formula & space group & system & method & remark & result \\
\hline
K$_4$MnPtF$_{12}$ & R$\bar{3}$m & - & PBE & - & maximum site-projected spin moment 2.412 Bohr magnetons \\
CdSiAs2 & R3m & -2.4% biaxial strain in the (0001) plane & PBEsol & - & mean density of states in a window of roughly ±0.2 eV centred on E$_F$ 0.318 states/eV per atom; energy relative to the unstrained structure 8.586 meV atom⁻¹; mean in-plane normal stress in the tension-positive convention -2.355 GPa \\
Co$_3$Ni$_2$Cu$_3$Al$_8$ & Pmm2 & - & LDA & doubtful: the smearing may have much effect on the result & net magnetic moment μ 0.00 Bohr magnetons per atom \\
MoVSTe$_3$ & P3m1 & - & PBE+D3(BJ) & - & lattice constant a 3.415 Å; unit-cell edge length c 13.06 Å; crystal density 7.072 g/cm3; mean NN distance 2.590 Å \\